transition state in the aqueous cleavage of the Ge-Ge bond of GeH2(GeH3)-GeH3 (a cluster model of germanium) by HF, 4 further explicit waters, etchant at 1 mol/L, direct path with no adduct; at this point: Ge-F forms, Ge-Ge breaks and 4 H transfers by ωB97M-V/SMD//B3LYP-D4 (remark: a structure keeps a stray imaginary mode) -> Wiberg index of the scissile Ge–Ge bond to the leaving group 0.08, IAO atomic charge at the Ge centre 0.69 e, IAO charge q(Ge) of the leaving atom -0.16 e, WBI of the forming Ge–F bond 0.53